Computed values

With DFT-r2SCAN, we obtain for an H atom (of a hydroxyl; nearest O at 0.972 and 2.00 Å; its O has Zn at 2.06 Å (which has 4 O), Zn at 2.07 Å (4 O), Zn at 2.12 Å (4 O)) at interstitial H (charge +1; as a hydroxyl; nearest metals Zn at 2.3 Å, Zn at 2.4 Å, Zn at 2.5 Å, Zn at 2.8 Å and In at 3.3 Å) in non-crystalline In-Zn oxide of metal composition In:Zn = 1:3 (remark: such values missed their lab check, which had only other elements; a learned potential made the glass; includes a lasting rearrangement of the glass) a ²H quadrupole coupling C_Q (eQV_zz/h) of 0.281 MHz and an asymmetry parameter of the nuclear quadrupole interaction of 0.06. Calculations on an H atom (neighbours Zn at 1.73 Å (which has 3 O), In at 1.97 Å (5 O); nearest O at 2.64 and 2.91 Å) at interstitial H (charge -1; as H on metal; nearest metals Zn at 1.7 Å, In at 2.0 Å, In at 2.8 Å, Zn at 3.1 Å and Ga at 3.4 Å) in amorphous 1:1:2 indium-gallium-zinc oxide with DFT-r2SCAN (remark: such values missed their lab check, which had only other elements; a learned potential made the glass; usually not the lowest form at this charge) yield a ²H quadrupole coupling C_Q (eQV_zz/h) of 0.060 MHz and an asymmetry parameter of the nuclear quadrupole interaction of 0.18. Calculations on an H atom (of a hydroxyl; nearest O at 1.110 and 1.260 Å; its O has Ga at 1.83 Å (which has 4 O), In at 2.16 Å (6 O), In at 2.26 Å (7 O)) at interstitial H (charge +1; as a hydroxyl; nearest metals Ga at 2.4 Å, Ga at 2.5 Å, In at 2.6 Å, In at 2.6 Å and In at 2.7 Å) in non-crystalline In-Ga oxide of metal composition In:Ga = 1:1 with DFT-r2SCAN (remark: such values missed their lab check, which had only other elements; a learned potential made the glass) yield a ²H quadrupole coupling C_Q (eQV_zz/h) of 0.055 MHz and an asymmetry parameter of the nuclear quadrupole interaction of 0.22. With HSE06 on r2SCAN geometries, we obtain for an H atom (of a hydroxyl; nearest O at 0.986 and 1.80 Å; its O has Ga at 1.91 Å (which has 5 O), Ga at 1.96 Å (5 O)) at interstitial H (charge -1; as a hydroxyl; nearest metals Ga at 2.4 Å, Ga at 2.5 Å, Ga at 2.5 Å, Ga at 2.7 Å and Ga at 2.8 Å) in non-crystalline In-Ga oxide of metal composition In:Ga = 1:5 (remark: such values missed their lab check, which had only other elements; a learned potential made the glass; metals trap two of the electrons, and in HSE06 such forms are almost never as stable as charge +1) a ²H quadrupole coupling C_Q (eQV_zz/h) of 0.225 MHz and an asymmetry parameter of the nuclear quadrupole interaction of 0.07. Calculations on an H atom (of a hydroxyl; nearest O at 0.972 and 2.31 Å; its O has Ga at 1.91 Å (which has 4 O), In at 2.34 Å (6 O)) at an O vacancy holding two H (charge +2; as one H on metal and a hydroxyl; the missing O was bonded to 2 In and 1 Ga; nearest metals In at 2.0 Å, In at 2.1 Å, Ga at 2.8 Å, Ga at 3.0 Å and Ga at 3.4 Å) in amorphous 3:2:1 indium-gallium-zinc oxide with HSE06 on r2SCAN geometries (remark: such values missed their lab check, which had only other elements; a learned potential made the glass) yield a ²H quadrupole coupling C_Q (eQV_zz/h) of 0.284 MHz and an asymmetry parameter of the nuclear quadrupole interaction of 0.06. With LAK on r2SCAN geometries, we obtain for an H atom (neighbours Zn at 1.63 Å (which has 3 O), Zn at 1.86 Å (5 O), In at 2.01 Å (5 O), Zn at 2.16 Å (4 O); nearest O at 2.38 and 2.41 Å) at interstitial H (charge -1; as H on metal; nearest metals Zn at 1.6 Å, Zn at 1.9 Å, In at 2.0 Å, Zn at 2.2 Å and In at 3.4 Å) in amorphous 5:1:6 indium-gallium-zinc oxide (remark: such values missed their lab check, which had only other elements; a learned potential made the glass; usually not the lowest form at this charge) a ²H quadrupole coupling C_Q (eQV_zz/h) of 0.039 MHz and an asymmetry parameter of the nuclear quadrupole interaction of 0.56. With DFT-r2SCAN, we obtain for an H atom (neighbours Ga at 1.58 Å (which has 4 O); nearest O at 2.53 and 2.60 Å; H at 1.77 Å) at an O vacancy holding two H (charge +2; as one H on metal and a hydroxyl; the missing O was bonded to 1 In and 2 Ga; nearest metals Ga at 1.9 Å, Ga at 2.2 Å, In at 2.8 Å, In at 3.4 Å and In at 3.5 Å) in amorphous 3:1:1 indium-gallium-zinc oxide (remark: such values missed their lab check, which had only other elements; a learned potential made the glass) a ²H quadrupole coupling C_Q (eQV_zz/h) of 0.072 MHz and an asymmetry parameter of the nuclear quadrupole interaction of 0.04. Calculations on an H atom (of a hydroxyl; nearest O at 0.986 and 1.82 Å; its O has Ga at 1.87 Å (which has 4 O), Zn at 2.10 Å (4 O), Zn at 2.25 Å (4 O)) at interstitial H (charge -1; as a hydroxyl; nearest metals Ga at 2.4 Å, Ga at 2.6 Å, Ga at 2.6 Å, Zn at 2.7 Å and Zn at 2.8 Å) in amorphous 1:1:4 indium-gallium-zinc oxide with LAK on r2SCAN geometries (remark: such values missed their lab check, which had only other elements; a learned potential made the glass; it may ionize in a larger cell; metals trap two of the electrons, and in HSE06 such forms are almost never as stable as charge +1; includes a lasting rearrangement of the glass) yield a ²H quadrupole coupling C_Q (eQV_zz/h) of 0.225 MHz and an asymmetry parameter of the nuclear quadrupole interaction of 0.08. With LAK on r2SCAN geometries, we obtain for an H atom (of a hydroxyl; nearest O at 0.968 and 2.56 Å; its O has Zn at 2.01 Å (which has 4 O), Zn at 2.06 Å (4 O), Zn at 2.10 Å (4 O)) at interstitial H (charge +1; as a hydroxyl; nearest metals Zn at 2.6 Å, Zn at 2.6 Å, Zn at 2.7 Å, Zn at 3.1 Å and Ga at 3.4 Å) in non-crystalline Ga-Zn oxide of metal composition Ga:Zn = 1:5 (remark: such values missed their lab check, which had only other elements; a learned potential made the glass; includes a lasting rearrangement of the glass) a ²H quadrupole coupling C_Q (eQV_zz/h) of 0.293 MHz and an asymmetry parameter of the nuclear quadrupole interaction of 0.01. Calculations on an H atom (of a hydroxyl; nearest O at 1.028 and 1.54 Å; its O has Zn at 1.99 Å (which has 4 O), Zn at 2.01 Å (4 O), Zn at 2.04 Å (4 O)) at interstitial H (charge -1; as a hydroxyl; nearest metals Zn at 2.2 Å, Zn at 2.3 Å, Zn at 2.4 Å, Zn at 2.5 Å and Zn at 2.8 Å) in non-crystalline Ga-Zn oxide of metal composition Ga:Zn = 1:1 with HSE06 on r2SCAN geometries (remark: such values missed their lab check, which had only other elements; a learned potential made the glass; metals trap two of the electrons; includes a lasting rearrangement of the glass) yield a ²H quadrupole coupling C_Q (eQV_zz/h) of 0.137 MHz and an asymmetry parameter of the nuclear quadrupole interaction of 0.09. With LAK on r2SCAN geometries, we obtain for an H atom (of a hydroxyl; nearest O at 0.979 and 1.99 Å; its O has Ga at 1.89 Å (which has 4 O), Ga at 2.14 Å (5 O)) at interstitial H (charge +1; as a hydroxyl; nearest metals Ga at 2.3 Å, Ga at 2.6 Å, Ga at 2.7 Å, Ga at 3.1 Å and Ga at 3.3 Å) in non-crystalline Ga-Zn oxide of metal composition Ga:Zn = 2:1 (remark: such values missed their lab check, which had only other elements; a learned potential made the glass; includes a lasting rearrangement of the glass) a ²H quadrupole coupling C_Q (eQV_zz/h) of 0.256 MHz and an asymmetry parameter of the nuclear quadrupole interaction of 0.09. Calculations on an H atom (of a hydroxyl; nearest O at 0.961 and 2.34 Å; its O has Zn at 1.96 Å (which has 4 O), Ga at 2.12 Å (5 O), In at 2.52 Å (6 O)) at interstitial H (charge -1; as a hydroxyl; nearest metals Ga at 2.4 Å, Zn at 2.4 Å, Ga at 2.5 Å, Ga at 2.5 Å and In at 2.8 Å) in amorphous 1:4:1 indium-gallium-zinc oxide with DFT-r2SCAN (remark: such values missed their lab check, which had only other elements; a learned potential made the glass; metals trap two of the electrons, and in HSE06 such forms are almost never as stable as charge +1) yield a ²H quadrupole coupling C_Q (eQV_zz/h) of 0.314 MHz and an asymmetry parameter of the nuclear quadrupole interaction of 0.07. Calculations on an H atom (of a hydroxyl; nearest O at 0.993 and 1.79 Å; its O has In at 2.12 Å (which has 5 O), In at 2.21 Å (6 O)) at interstitial H (charge +1; as a hydroxyl; nearest metals In at 2.6 Å, In at 2.7 Å, In at 2.8 Å, In at 2.9 Å and In at 3.1 Å) in non-crystalline In-Zn oxide of metal composition In:Zn = 5:1 with LAK on r2SCAN geometries (remark: such values missed their lab check, which had only other elements; a learned potential made the glass) yield a ²H quadrupole coupling C_Q (eQV_zz/h) of 0.212 MHz and an asymmetry parameter of the nuclear quadrupole interaction of 0.07. Calculations on an H atom (of a hydroxyl; nearest O at 0.982 and 1.99 Å; its O has Zn at 2.09 Å (which has 3 O), In at 2.33 Å (6 O), In at 2.35 Å (6 O)) at interstitial H (charge -1; as a hydroxyl; nearest metals Zn at 2.4 Å, Zn at 2.6 Å, In at 2.7 Å, In at 2.8 Å and In at 2.8 Å) in amorphous In-Zn oxide (In:Zn = 2:1) with HSE06 on r2SCAN geometries (remark: such values missed their lab check, which had only other elements; a learned potential made the glass; it may ionize in a larger cell; metals trap two of the electrons, and in HSE06 such forms are almost never as stable as charge +1) yield a ²H quadrupole coupling C_Q (eQV_zz/h) of 0.245 MHz and an asymmetry parameter of the nuclear quadrupole interaction of 0.03. Calculations on an H atom (of a hydroxyl; nearest O at 0.980 and 2.12 Å; its O has Ga at 1.89 Å (which has 4 O), Ga at 1.99 Å (5 O)) at interstitial H (charge -1; as a hydroxyl; nearest metals Ga at 2.4 Å, Ga at 2.4 Å, In at 2.8 Å, Ga at 2.9 Å and Ga at 3.0 Å) in amorphous 1:2:1 indium-gallium-zinc oxide with DFT-r2SCAN (remark: such values missed their lab check, which had only other elements; a learned potential made the glass; it may ionize in a larger cell; metals trap two of the electrons, and in HSE06 such forms are almost never as stable as charge +1; includes a lasting rearrangement of the glass) yield a ²H quadrupole coupling C_Q (eQV_zz/h) of 0.250 MHz and an asymmetry parameter of the nuclear quadrupole interaction of 0.14. Calculations on an H atom (neighbours Ga at 1.64 Å (which has 3 O), Zn at 1.94 Å (3 O); nearest O at 2.82 and 2.85 Å) at an O vacancy holding one H (charge +1; as H on metal; the missing O was bonded to 1 Ga and 3 Zn; nearest metals Ga at 1.8 Å, Zn at 2.0 Å, Zn at 2.3 Å, Zn at 3.1 Å and Ga at 3.4 Å) in non-crystalline Ga-Zn oxide of metal composition Ga:Zn = 1:2 with HSE06 on r2SCAN geometries (remark: such values missed their lab check, which had only other elements; a learned potential made the glass; includes a lasting rearrangement of the glass) yield a ²H quadrupole coupling C_Q (eQV_zz/h) of 0.066 MHz and an asymmetry parameter of the nuclear quadrupole interaction of 0.25. Calculations on an H atom (of a hydroxyl; nearest O at 0.973 and 1.93 Å; its O has In at 2.22 Å (which has 6 O), In at 2.26 Å (6 O), Zn at 2.29 Å (5 O)) at interstitial H (charge +1; as a hydroxyl; nearest metals Zn at 2.3 Å, Zn at 2.5 Å, In at 2.7 Å, In at 2.7 Å and In at 2.7 Å) in non-crystalline In-Zn oxide of metal composition In:Zn = 1:2 with LAK on r2SCAN geometries (remark: such values missed their lab check, which had only other elements; a learned potential made the glass) yield a ²H quadrupole coupling C_Q (eQV_zz/h) of 0.269 MHz and an asymmetry parameter of the nuclear quadrupole interaction of 0.07. Calculations on an H atom (of a hydroxyl; nearest O at 0.968 and 2.60 Å; its O has In at 2.15 Å (which has 5 O), In at 2.16 Å (5 O), In at 2.33 Å (6 O)) at interstitial H (charge +1; as a hydroxyl; nearest metals In at 2.7 Å, In at 2.7 Å, In at 2.9 Å, Zn at 3.1 Å and In at 3.1 Å) in amorphous 10:1:1 indium-gallium-zinc oxide with DFT-r2SCAN (remark: such values missed their lab check, which had only other elements; a learned potential made the glass) yield a ²H quadrupole coupling C_Q (eQV_zz/h) of 0.293 MHz and an asymmetry parameter of the nuclear quadrupole interaction of 0.04. With HSE06 on r2SCAN geometries, we obtain for an H atom (neighbours Ga at 1.55 Å (which has 4 O); nearest O at 2.35 and 2.44 Å) at interstitial H (charge -1; as H on metal; nearest metals Ga at 1.6 Å, Ga at 2.3 Å, Ga at 2.6 Å, Ga at 3.0 Å and Ga at 3.2 Å) in non-crystalline Ga-Zn oxide of metal composition Ga:Zn = 5:1 (remark: such values missed their lab check, which had only other elements; a learned potential made the glass; usually not the lowest form at this charge) a ²H quadrupole coupling C_Q (eQV_zz/h) of 0.078 MHz and an asymmetry parameter of the nuclear quadrupole interaction of 0.19. Calculations on an H atom (neighbours Zn at 1.62 Å (which has 3 O), In at 1.94 Å (5 O); nearest O at 2.62 and 2.68 Å) at an O vacancy holding one H (charge -1; as H on metal; the missing O was bonded to 3 In and 1 Zn; nearest metals In at 2.1 Å, Zn at 2.3 Å, In at 2.4 Å, In at 2.4 Å and In at 3.1 Å) in amorphous 1:3:6 indium-gallium-zinc oxide with LAK on r2SCAN geometries (remark: such values missed their lab check, which had only other elements; a learned potential made the glass; it may ionize in a larger cell; metals trap two of the electrons, and in HSE06 such forms are almost never as stable as charge +1) yield a ²H quadrupole coupling C_Q (eQV_zz/h) of 0.063 MHz and an asymmetry parameter of the nuclear quadrupole interaction of 0.32. With LAK on r2SCAN geometries, we obtain for an H atom (of a hydroxyl; nearest O at 0.989 and 1.67 Å; its O has In at 2.22 Å (which has 6 O), In at 2.24 Å (5 O), In at 2.41 Å (4 O)) at interstitial H (charge -1; as a hydroxyl; nearest metals Ga at 2.4 Å, In at 2.5 Å, In at 2.6 Å, In at 2.6 Å and In at 2.9 Å) in amorphous In-Ga oxide (In:Ga = 2:1) (remark: such values missed their lab check, which had only other elements; a learned potential made the glass; it may ionize in a larger cell; metals trap two of the electrons, and in HSE06 such forms are almost never as stable as charge +1) a ²H quadrupole coupling C_Q (eQV_zz/h) of 0.214 MHz and an asymmetry parameter of the nuclear quadrupole interaction of 0.03. With LAK on r2SCAN geometries, we obtain for an H atom (neighbours Zn at 1.63 Å (which has 3 O), In at 1.88 Å (5 O), Zn at 2.19 Å (4 O); nearest O at 2.56 and 2.62 Å) at interstitial H (charge -1; as H on metal; nearest metals Zn at 1.6 Å, In at 1.9 Å, Zn at 2.2 Å, Zn at 3.1 Å and In at 3.2 Å) in non-crystalline In-Zn oxide of metal composition In:Zn = 1:5 (remark: such values missed their lab check, which had only other elements; a learned potential made the glass; usually not the lowest form at this charge; includes a lasting rearrangement of the glass) a ²H quadrupole coupling C_Q (eQV_zz/h) of 0.079 MHz and an asymmetry parameter of the nuclear quadrupole interaction of 0.30. Calculations on an H atom (neighbours Ga at 1.64 Å (which has 5 O), Ga at 2.02 Å (5 O); nearest O at 2.30 and 2.35 Å) at interstitial H (charge -1; as H on metal; nearest metals Ga at 1.6 Å, Ga at 2.0 Å, Ga at 2.7 Å, Ga at 2.9 Å and Ga at 2.9 Å) in amorphous Ga2O3 with DFT-r2SCAN (remark: such values missed their lab check, which had only other elements; a learned potential made the glass; usually not the lowest form at this charge) yield a ²H quadrupole coupling C_Q (eQV_zz/h) of 0.049 MHz and an asymmetry parameter of the nuclear quadrupole interaction of 0.36. With LAK on r2SCAN geometries, we obtain for an H atom (neighbours Ga at 1.63 Å (which has 3 O), In at 1.96 Å (4 O); nearest O at 2.59 and 2.60 Å) at interstitial H (charge -1; as H on metal; nearest metals Ga at 1.6 Å, In at 2.0 Å, Zn at 3.0 Å, Ga at 3.1 Å and In at 3.5 Å) in amorphous 2:3:1 indium-gallium-zinc oxide (remark: such values missed their lab check, which had only other elements; a learned potential made the glass; usually not the lowest form at this charge; includes a lasting rearrangement of the glass) a ²H quadrupole coupling C_Q (eQV_zz/h) of 0.073 MHz and an asymmetry parameter of the nuclear quadrupole interaction of 0.31.